DFT results

Crystal & Space group & Case & Theory & Remark & Result \\
\hline
diffusion of the interstitial O in bulk CsCl-type RhAl & - & - & r2SCAN & not checked against measurements & energy barrier for migration 0.45 eV \\
ordered Hf₀.₅Zr₀.₅O₂ & Pc & Fᵢ diffusion, an ordered alloy, path: the lowest for long-range travel along one line, charge -1 & HSE06 & not checked against measurements & diffusion energy barrier 0.87 eV \\
atomic Al adsorbed on the Ca-terminated (111) surface of Al₂Ca (Strukturbericht C15) & - & surface atoms displaced to the lowest-energy structure found in the as-cut cell & r2SCAN & this method missed its lab check on pure metals' adatoms; uses lower magnetic states in which it wasn't relaxed; this form of the face wouldn't be stable in equilibrium & migration energy Em 0.70 eV; ΔEf + ΔEm for diffusive transport, stoichiometric crystal at 300 °C 1.59 eV \\
gallium(III) nitride & - & Sᵢ diffusion, path: the lowest for long-range travel within one plane, charge 0 & PBEsol & not checked against measurements & diffusion energy barrier 0.98 eV \\
Rh2Si & Pnma & Si vacancy & r2SCAN & this method missed its lab check on diffusion in compounds; a lower path may exist & migration energy Em (∥ b) 2.92 eV; activation energy for diffusion along b (formation + migration), stoichiometric crystal at 300 °C 4.35 eV; migration barrier along c 3.16 eV; defect formation energy plus migration barrier along the c axis, stoichiometric crystal at 300 °C 4.59 eV \\
tantalum hemicarbide & P-3m1 & Siᵢ diffusion & PBEsol on r2SCAN geometries & not checked against measurements & Em along [001] 3.61 eV; upper bound on the 3D migration barrier 3.73 eV; transition-state solution energy of Si, highest saddle, vs. elemental bulk Si 7.03 eV; energy of the true interstitial relative to the lowest-energy configuration, in which it occupies a host site 0.12 eV; interstitial migration energy Em along a path that never takes a substitutional site 3.49 eV \\
rock-salt titanium monocarbide & Fm-3m & Nᵢ diffusion, path: the lowest for long-range travel & RPBE & not checked against measurements & diffusion energy barrier 2.76 eV \\
calcium disilicide & R-3m & Caᵢ & RPBE & the same calculation in r2SCAN missed its lab check on diffusion in compounds & activation energy for migration within the ab plane 0.53 eV; activation energy for diffusion in the basal plane (formation + migration), stoichiometric crystal at 300 °C 4.26 eV \\
diffusion of the pair of substitutional Cu and a vacancy on Ti sites along the Σ5 (310)[001] symmetric tilt grain boundary in rock-salt TiN & - & - & RPBE & not checked against measurements & Em along [001] 2.63 eV; Em along [1-30] 2.84 eV; lowest activation energy for migration along the boundary minus that in the bulk 0.02 eV; migration barrier in the easiest direction minus the bulk's, plus the segregation energy -1.53 eV \\
in-plane Ir-vacancy migration at the Σ3(111)[1-10] symmetric tilt GB in IrAl (CsCl type) & - & - & RPBE & not checked against measurements & Em along [1-10] 1.76 eV; Em along [11-2] 1.76 eV; lowest activation energy for migration along the boundary minus that in the bulk -2.48 eV; migration barrier in the easiest direction minus the bulk's, plus the segregation energy -1.40 eV \\
NiAl & Pm-3m & Pt migration by the vacancy mechanism, on Ni's site, paired with a vacancy of Ni & r2SCAN & not checked against measurements; activation energies built on it missed their lab check & 3D migration barrier 3.08 eV; E_saddle,max (solute hops) − E_min (solute–vacancy pair) 3.08 eV \\
scandium trialuminide & Pm-3m & Sc_Al-V_Al pair & PBEsol & the same calculation in r2SCAN missed its lab check on diffusion in compounds & diffusion energy barrier 1.03 eV; Ea of diffusion including the defect formation energy, stoichiometric compound at 300 °C 3.95 eV \\